First-principles data

Compound & Symmetry & System & Method & Specific surface energy [J/m²] \\
\hline
ZnZr2WO8 & P-1 & (1-10) surface & DFT-r2SCAN & 0.9 \\